Relaxed structures from a DFT study of S on Te's site at the Te core of the 30° Shockley partial in ZnTe (F-43m)

They can include metastable forms and reference structures, such as a clean host or a free molecule. Learned potentials proposed many of the starting structures, and made any amorphous part.

The defect in the dipole's cell (STe287Zn288), relaxed in r2SCAN:
576
Lattice="23.1802 -21.2111 1.0321 21.8721 21.2111 -1.1864 0 0 17.2967" pbc="T T T"
Te 11.878 10.105 -0.56
Zn 29.391 11.086 -0.533
Te 29.389 13.708 -0.497
Te 16.925 6.581 -0.385
Zn 26.927 7.534 -0.412
Te 19.409 10.124 -0.381
Te 26.91 10.168 -0.434
Zn 14.383 10.983 -0.45
Zn 21.906 11.018 -0.378
Te 14.412 13.655 -0.443
Te 21.922 13.666 -0.356
Zn 16.925 14.53 -0.368
Zn 24.422 14.567 -0.389
Zn 24.515 3.981 -0.263
Te 24.454 6.622 -0.348
Zn 19.419 7.469 -0.348
Te 24.463 17.208 -0.316
Zn 19.506 18.089 -0.27
Te 22.049 3.079 -0.237
Zn 22.228 0.437 -0.065
Zn 29.672 0.508 -0.069
Te 27.243 -0.455 -0.049
Zn 14.654 0.337 -0.018
Te 24.942 -3.979 0.125
Zn 19.897 -3.096 0.109
Te 17.424 -3.98 0.169
Zn 27.433 -3.108 0.156
Te 15.006 -7.507 0.348
Te 30.058 -7.501 0.293
Te 32.582 -3.918 0.282
Zn 12.45 -3.049 0.335
Zn 32.565 -6.616 0.379
Zn 9.996 -6.566 0.565
Te 9.963 -3.952 0.605
Zn 35.121 -3.14 0.649
Te 40.164 -4.02 0.739
Zn 5.095 -3.092 0.807
Te 42.824 -0.463 0.896
Te 5.253 -0.45 0.89
Te 35.362 -0.448 0.942
Zn 2.792 0.449 0.995
Zn 40.366 0.453 0.953
Te 40.556 3.097 1.174
Zn 5.548 3.933 1.265
Zn 35.691 4.109 1.327
Te 35.676 6.718 1.4
Zn 33.171 0.737 1.541
Zn 8.11 7.454 1.493
Te 10.695 2.984 1.589
Te 33.182 3.295 1.595
Zn 30.654 7.598 1.606
Te 30.65 10.215 1.614
Zn 13.177 3.901 1.735
Te 13.155 6.574 1.683
Te 28.194 6.655 1.745
Te 15.65 10.119 1.724
Zn 25.652 11.044 1.737
Zn 28.151 14.586 1.684
Zn 28.226 4.025 1.822
Te 20.698 6.604 1.823
Zn 15.654 7.454 1.764
Zn 23.183 7.498 1.811
Te 23.163 10.142 1.783
Zn 18.152 11 1.777
Te 18.174 13.658 1.795
Te 25.657 13.68 1.764
Zn 20.68 14.549 1.811
Te 18.28 3.07 1.885
Te 25.784 3.087 1.909
Zn 20.76 3.956 1.908
Te 20.732 17.2 1.883
Zn 23.242 18.109 1.858
Zn 11.152 0.311 1.978
Te 16.016 -0.468 2.145
Te 23.504 -0.454 2.112
Te 30.972 -0.439 2.121
Zn 18.472 0.426 2.091
Zn 25.965 0.449 2.091
Te 26.176 -18.114 2.277
Zn 21.195 -17.212 2.306
Te 21.174 -3.977 2.28
Te 28.736 -3.973 2.345
Zn 16.154 -3.099 2.33
Zn 23.656 -3.1 2.27
Te 21.255 -14.566 2.387
Te 28.766 -14.607 2.401
Zn 23.765 -13.685 2.372
Te 23.779 -11.033 2.398
Zn 26.287 -10.165 2.421
Zn 18.785 -10.135 2.43
Te 18.751 -7.499 2.41
Te 26.273 -7.505 2.386
Zn 21.241 -6.621 2.365
Zn 28.777 -6.644 2.44
Zn 31.242 -3.12 2.393
Zn 16.31 -13.639 2.472
Te 31.303 -11.078 2.514
Te 16.289 -11.013 2.508
Zn 13.747 -6.628 2.519
Te 13.698 -4.012 2.463
Zn 33.809 -10.203 2.617
Te 33.823 -7.515 2.564
Zn 11.273 -10.112 2.665
Te 11.251 -7.493 2.698
Zn 36.342 -6.676 2.745
Te 36.393 -3.999 2.813
Zn 8.799 -3.088 2.844
Te 6.301 -3.999 2.947
Zn 38.931 -3.13 2.906
Te 8.852 -0.468 3.073
Te 39.094 -0.464 3.099
Te 1.508 -0.448 3.15
Zn 44.097 0.45 3.063
Zn 6.433 0.477 3.088
Zn 36.667 0.511 3.127
Zn 39.359 4.02 3.35
Te 6.784 3.103 3.454
Te 36.85 3.132 3.462
Zn 34.425 7.599 3.582
Zn 9.37 3.92 3.66
Te 9.355 6.589 3.683
Zn 31.886 4.138 3.776
Te 31.924 6.741 3.752
Zn 11.875 7.436 3.826
Te 11.882 10.12 3.769
Zn 29.389 11.077 3.793
Te 29.389 13.698 3.83
Te 14.511 3.051 3.949
Te 16.934 6.595 3.944
Zn 26.926 7.53 3.911
Te 19.411 10.129 3.944
Te 26.908 10.163 3.891
Zn 14.388 10.991 3.878
Zn 21.907 11.02 3.947
Te 14.415 13.661 3.882
Zn 24.418 14.568 3.936
Te 29.49 3.127 3.991
Zn 16.995 3.94 4.031
Te 24.453 6.619 3.975
Zn 19.427 7.477 3.979
Te 21.919 13.667 3.968
Zn 16.928 14.534 3.958
Te 24.455 17.209 4.006
Te 22.047 3.078 4.085
Zn 24.514 3.979 4.06
Zn 19.507 18.092 4.055
Te 12.348 -0.492 4.297
Te 19.762 -0.454 4.268
Te 27.241 -0.454 4.275
Zn 14.784 0.422 4.316
Zn 22.226 0.437 4.254
Zn 29.671 0.508 4.256
Zn 24.94 -17.223 4.446
Te 24.94 -3.978 4.449
Zn 19.898 -3.095 4.432
Te 22.416 -18.112 4.456
Te 25.005 -14.57 4.529
Te 22.503 -7.502 4.532
Zn 25 -6.632 4.537
Te 17.427 -3.984 4.492
Zn 27.431 -3.107 4.479
Te 17.522 -14.555 4.62
Zn 20.026 -13.67 4.558
Zn 27.53 -13.714 4.565
Te 20.027 -11.028 4.587
Te 27.544 -11.047 4.587
Zn 22.528 -10.15 4.559
Te 30.06 -7.509 4.619
Zn 17.488 -6.618 4.573
Te 32.582 -3.919 4.606
Zn 12.45 -3.1 4.626
Zn 30.059 -10.19 4.67
Zn 15.036 -10.134 4.681
Te 15.005 -7.51 4.672
Zn 32.565 -6.618 4.703
Te 12.532 -10.994 4.81
Zn 10.017 -6.635 4.9
Te 9.997 -4.025 4.972
Zn 35.122 -3.14 4.973
Te 40.165 -4.017 5.064
Zn 5.087 -3.093 5.125
Te 42.83 -0.46 5.216
Te 5.184 -0.447 5.236
Te 35.364 -0.448 5.266
Zn 2.74 0.456 5.339
Zn 40.37 0.454 5.274
Zn 10.043 0.304 5.4
Te 40.556 3.098 5.496
Zn 5.536 3.965 5.623
Zn 35.692 4.111 5.651
Te 35.675 6.72 5.723
Te 10.59 2.963 5.823
Zn 33.172 0.737 5.864
Te 33.183 3.295 5.919
Zn 8.12 7.441 5.856
Zn 30.653 7.594 5.931
Te 30.651 10.21 5.939
Te 13.128 6.519 6.007
Te 15.64 10.101 6.049
Zn 28.143 14.579 6.008
Zn 13.137 3.815 6.064
Zn 28.225 4.023 6.147
Te 20.702 6.606 6.149
Te 28.193 6.652 6.069
Zn 15.627 7.429 6.09
Zn 23.186 7.497 6.136
Te 23.162 10.14 6.107
Zn 18.142 10.991 6.103
Zn 25.65 11.039 6.061
Te 18.17 13.651 6.12
Te 25.652 13.674 6.087
Zn 20.675 14.545 6.137
Te 18.293 3.071 6.216
Te 25.782 3.086 6.233
Zn 20.77 3.959 6.235
Te 20.729 17.197 6.208
Zn 23.239 18.105 6.185
Te 23.5 -0.453 6.436
Te 30.973 -0.439 6.445
Zn 18.499 0.427 6.418
Zn 25.962 0.448 6.415
Te 16.049 -0.462 6.485
Te 26.167 -18.107 6.607
Zn 21.193 -17.211 6.628
Te 21.172 -3.976 6.605
Zn 16.151 -3.101 6.645
Zn 23.655 -3.099 6.594
Te 21.255 -14.566 6.709
Te 28.763 -14.585 6.742
Zn 23.766 -13.685 6.694
Te 23.779 -11.032 6.72
Zn 26.287 -10.165 6.741
Te 18.749 -7.498 6.735
Te 26.273 -7.505 6.708
Zn 21.239 -6.62 6.689
Te 28.736 -3.973 6.667
Zn 31.242 -3.12 6.716
Zn 16.31 -13.639 6.797
Te 16.288 -11.013 6.833
Zn 18.784 -10.134 6.755
Zn 13.75 -6.618 6.839
Zn 28.777 -6.643 6.762
Te 13.695 -4.003 6.792
Te 31.306 -11.084 6.851
Zn 33.807 -10.197 6.945
Te 33.823 -7.511 6.89
Zn 11.278 -10.127 6.997
Te 11.264 -7.512 7.044
Zn 36.342 -6.673 7.071
Te 36.394 -3.997 7.138
Zn 8.763 -3.06 7.145
Zn 38.932 -3.128 7.23
Te 6.285 -4.01 7.266
Te 39.099 -0.463 7.423
Zn 6.479 0.391 7.404
Zn 44.081 0.451 7.396
Te 1.488 -0.451 7.494
Te 8.871 -0.509 7.538
Zn 36.67 0.511 7.451
Zn 39.36 4.019 7.675
Te 6.764 3.052 7.785
Te 36.851 3.133 7.785
Zn 34.427 7.594 7.91
Zn 9.356 3.777 8.002
Te 9.365 6.501 8.024
Zn 31.886 4.137 8.101
Te 31.924 6.74 8.078
Zn 11.863 7.42 8.143
Te 11.877 10.106 8.09
Zn 29.389 11.075 8.116
Zn 26.926 7.529 8.237
Te 26.908 10.162 8.215
Zn 14.383 10.984 8.2
Te 14.412 13.656 8.206
Te 29.39 13.695 8.151
Te 14.492 3.01 8.275
Te 29.49 3.126 8.315
Zn 16.966 3.925 8.346
Te 16.928 6.585 8.264
Te 24.453 6.619 8.301
Zn 19.421 7.472 8.301
Te 19.409 10.125 8.268
Zn 21.905 11.018 8.271
Te 21.919 13.665 8.293
Zn 16.925 14.531 8.282
Zn 24.418 14.566 8.26
Te 24.457 17.208 8.332
Te 22.049 3.078 8.413
Zn 24.515 3.979 8.387
Zn 19.505 18.091 8.381
Te 12.328 -0.543 8.527
Te 19.764 -0.453 8.604
Te 27.241 -0.455 8.598
Zn 22.228 0.436 8.584
Zn 29.67 0.507 8.579
Zn 14.728 0.343 8.653
Te 22.408 -18.111 8.782
Zn 24.929 -17.218 8.771
Te 17.424 -3.98 8.817
Te 24.94 -3.98 8.773
Zn 19.897 -3.095 8.758
Zn 27.432 -3.109 8.804
Te 17.524 -14.556 8.944
Te 24.999 -14.566 8.855
Zn 20.028 -13.672 8.882
Zn 27.518 -13.697 8.897
Te 20.029 -11.029 8.911
Te 27.541 -11.035 8.914
Zn 22.529 -10.151 8.883
Te 22.504 -7.503 8.855
Te 30.059 -7.5 8.943
Zn 17.487 -6.614 8.899
Zn 25.001 -6.635 8.861
Te 32.582 -3.917 8.931
Zn 30.056 -10.178 8.993
Zn 15.036 -10.131 9.006
Te 15.004 -7.507 8.997
Zn 32.566 -6.615 9.029
Zn 12.469 -3.074 8.998
Te 12.535 -10.999 9.143
Zn 10.014 -6.622 9.232
Te 9.997 -4.019 9.284
Zn 35.122 -3.14 9.298
Te 40.164 -4.018 9.389
Zn 5.089 -3.092 9.453
Te 42.828 -0.461 9.551
Te 5.181 -0.446 9.573
Te 35.364 -0.448 9.589
Zn 40.369 0.453 9.604
Zn 2.738 0.455 9.674
Te 40.556 3.098 9.823
Zn 5.52 3.967 9.929
Zn 35.692 4.108 9.976
Te 35.676 6.717 10.049
Zn 8.114 7.445 10.149
Zn 33.172 0.736 10.188
Te 10.689 2.963 10.232
Te 33.183 3.294 10.243
Te 13.152 6.566 10.33
Zn 30.654 7.595 10.256
Te 30.65 10.211 10.265
Zn 28.152 14.584 10.327
Zn 13.168 3.891 10.38
Te 28.194 6.653 10.394
Zn 15.649 7.45 10.412
Te 15.648 10.116 10.373
Te 23.163 10.141 10.431
Zn 18.149 10.999 10.426
Zn 25.652 11.043 10.384
Te 18.173 13.657 10.444
Te 25.658 13.679 10.41
Te 18.281 3.069 10.536
Zn 28.226 4.024 10.471
Te 20.698 6.605 10.473
Zn 23.183 7.498 10.46
Zn 20.679 14.548 10.461
Te 20.73 17.199 10.533
Zn 23.24 18.107 10.509
Te 25.784 3.087 10.558
Zn 20.761 3.957 10.558
Zn 11.171 0.293 10.668
Zn 25.965 0.449 10.74
Te 16.041 -0.472 10.825
Te 23.504 -0.454 10.762
Te 30.972 -0.439 10.769
Zn 18.491 0.427 10.754
Te 26.157 -18.107 10.93
Te 21.174 -3.977 10.929
Zn 23.656 -3.1 10.918
Zn 21.194 -17.211 10.957
Te 21.255 -14.566 11.036
Zn 23.766 -13.685 11.024
Te 23.779 -11.033 11.047
Te 26.273 -7.506 11.035
Zn 21.24 -6.621 11.013
Te 28.735 -3.973 10.993
Zn 16.165 -3.104 10.985
Zn 31.241 -3.12 11.041
Te 28.758 -14.584 11.06
Zn 16.31 -13.639 11.121
Zn 26.287 -10.166 11.074
Zn 18.785 -10.136 11.078
Te 18.751 -7.499 11.057
Zn 28.777 -6.644 11.089
Te 13.713 -4.024 11.127
Te 31.304 -11.084 11.166
Te 16.289 -11.014 11.156
Te 33.823 -7.517 11.214
Zn 13.752 -6.638 11.176
Zn 33.809 -10.204 11.268
Zn 11.276 -10.125 11.326
Te 11.26 -7.508 11.375
Zn 36.341 -6.677 11.395
Te 36.393 -4 11.462
Zn 8.805 -3.102 11.49
Te 6.303 -4.002 11.588
Zn 38.931 -3.131 11.556
Te 39.095 -0.465 11.749
Zn 6.435 0.466 11.732
Zn 44.091 0.45 11.729
Te 8.856 -0.483 11.76
Te 1.501 -0.45 11.835
Zn 36.667 0.51 11.776
Zn 39.359 4.019 11.999
Te 6.778 3.094 12.091
Te 36.85 3.131 12.11
Zn 34.427 7.594 12.234
Zn 9.37 3.88 12.32
Te 9.357 6.56 12.336
Zn 31.886 4.137 12.425
Te 31.925 6.74 12.402
Te 11.88 10.11 12.419
Zn 29.39 11.082 12.441
Zn 11.871 7.423 12.475
Te 26.909 10.166 12.539
Zn 14.385 10.984 12.527
Te 14.413 13.656 12.532
Te 29.391 13.704 12.477
Te 14.499 3.039 12.596
Te 29.491 3.127 12.64
Te 16.929 6.59 12.592
Te 24.453 6.621 12.624
Zn 19.422 7.474 12.628
Zn 26.927 7.533 12.56
Te 19.41 10.127 12.593
Zn 21.906 11.019 12.596
Te 21.922 13.666 12.617
Zn 16.926 14.53 12.607
Zn 24.422 14.567 12.584
Te 22.048 3.079 12.735
Zn 16.984 3.933 12.679
Zn 24.514 3.98 12.71
Te 24.461 17.208 12.652
Zn 19.506 18.089 12.706
Te 19.771 -0.455 12.929
Te 27.242 -0.454 12.923
Zn 22.233 0.438 12.908
Zn 29.671 0.508 12.904
Te 12.321 -0.492 13.003
Zn 14.767 0.41 12.977
Te 22.413 -18.111 13.11
Zn 24.938 -17.221 13.104
Te 17.434 -3.987 13.148
Te 24.94 -3.978 13.097
Zn 19.904 -3.097 13.084
Zn 27.431 -3.107 13.128
Te 25.003 -14.569 13.183
Zn 20.026 -13.671 13.206
Zn 27.529 -13.715 13.232
Te 20.027 -11.028 13.235
Te 27.543 -11.048 13.242
Zn 22.527 -10.15 13.208
Te 22.503 -7.502 13.18
Zn 17.492 -6.621 13.225
Zn 25 -6.632 13.186
Te 17.523 -14.556 13.269
Zn 30.059 -10.192 13.319
Zn 15.038 -10.137 13.333
Te 15.011 -7.515 13.328
Te 30.059 -7.51 13.267
Te 32.581 -3.92 13.254
Zn 12.45 -3.101 13.274
Zn 32.564 -6.619 13.351
Te 12.536 -10.999 13.468
Zn 10.013 -6.614 13.563
Te 9.99 -4 13.643
Zn 35.12 -3.142 13.621
Te 40.164 -4.02 13.714
Zn 5.091 -3.091 13.766
Te 5.232 -0.451 13.909
Te 42.824 -0.463 13.875
Te 35.362 -0.449 13.913
Zn 40.366 0.453 13.928
Zn 2.78 0.453 14.009
Te 40.555 3.097 14.147
Zn 9.958 0.199 14.165
Zn 5.563 3.93 14.287
Zn 35.692 4.107 14.3
Te 35.677 6.717 14.373
Zn 33.171 0.736 14.512
Te 10.563 2.887 14.492
Zn 8.121 7.433 14.499
Te 33.183 3.295 14.568
Zn 30.654 7.598 14.579
Te 30.651 10.215 14.588
Zn 13.11 3.779 14.713
Te 13.118 6.493 14.654
Te 28.194 6.655 14.718
Zn 15.616 7.414 14.738
Te 15.636 10.091 14.697
Zn 25.656 11.051 14.709
Te 25.666 13.688 14.734
Zn 28.16 14.604 14.654
Zn 28.225 4.026 14.795
Te 20.702 6.607 14.797
Zn 23.187 7.501 14.784
Te 23.167 10.145 14.755
Zn 18.138 10.985 14.751
Te 18.169 13.647 14.768
Zn 20.676 14.542 14.785
Zn 23.245 18.099 14.832
Te 18.289 3.07 14.863
Te 25.783 3.088 14.882
Zn 20.767 3.959 14.883
Te 20.732 17.194 14.856
Te 16.038 -0.464 15.143
Te 23.505 -0.453 15.088
Te 30.972 -0.439 15.093
Zn 18.49 0.426 15.071
Zn 25.966 0.45 15.065
Zn 23.658 -3.099 15.244
Te 26.181 -18.111 15.258
Zn 21.192 -17.211 15.28
Zn 23.763 -13.684 15.347
Zn 21.241 -6.621 15.339
Te 21.176 -3.977 15.256
Te 28.735 -3.972 15.315
Zn 16.15 -3.102 15.296
Te 21.254 -14.566 15.359
Te 28.77 -14.611 15.398
Zn 16.311 -13.641 15.446
Te 23.778 -11.032 15.37
Zn 26.285 -10.164 15.393
Zn 18.786 -10.136 15.404
Te 18.753 -7.5 15.385
Te 26.272 -7.505 15.357
Zn 28.776 -6.643 15.409
Te 13.693 -4.001 15.444
Zn 31.242 -3.12 15.364
Te 31.305 -11.091 15.498
Te 16.291 -11.016 15.483
Te 33.821 -7.515 15.538
Zn 13.751 -6.615 15.491
Zn 33.806 -10.201 15.592
Zn 11.277 -10.119 15.649
Te 11.262 -7.501 15.698
Zn 36.34 -6.675 15.719
Te 36.392 -3.999 15.786
Zn 8.746 -2.898 15.778
Te 6.303 -3.979 15.912
Zn 38.93 -3.13 15.879
S 8.797 -0.609 15.963
Zn 6.694 0.287 16.041
Zn 44.09 0.451 16.046
Te 1.498 -0.457 16.142
Te 39.092 -0.465 16.072
Zn 36.665 0.51 16.1
Zn 39.359 4.018 16.324
Te 6.817 2.981 16.431
Te 36.85 3.131 16.435
Zn 34.427 7.595 16.557
Zn 9.372 3.792 16.653
Zn 31.886 4.139 16.749
Te 9.369 6.505 16.671
Te 31.925 6.741 16.725
Zn 11.867 7.418 16.789
Te 14.482 3.007 16.922
Te 29.491 3.127 16.963
Zn 16.961 3.92 16.992
Te 12.238 -0.528 17.109
Te 19.764 -0.454 17.25
Te 22.415 -18.111 17.43
Zn 24.939 -17.223 17.419
Te 25.001 -14.57 17.503
Zn 20.027 -13.672 17.531
Zn 27.522 -13.705 17.544
Zn 22.529 -10.151 17.533
Te 22.505 -7.503 17.505
Zn 17.489 -6.614 17.548
Zn 25.002 -6.633 17.51
Te 17.524 -14.557 17.594
Te 20.029 -11.029 17.56
Te 27.541 -11.041 17.561
Zn 30.055 -10.178 17.637
Zn 15.037 -10.131 17.654
Te 12.537 -10.998 17.788
